Simulation summary

Ba2SrPb3O9 in Pm by PBEsol → mean atomic volume 16 Å^3/atom